Calculated properties

| Crystal | Symmetry | System | Functional | ⟨mh*⟩ (G₀W₀) [m₀] |
|---|---|---|---|---|
| SrIn2P2 | P63/mmc, #194 | start: r²SCAN, carriers: holes | G0W0@r2SCAN, with spin-orbit coupling where it matters, averaged at 300 K, over all directions | 0.20 |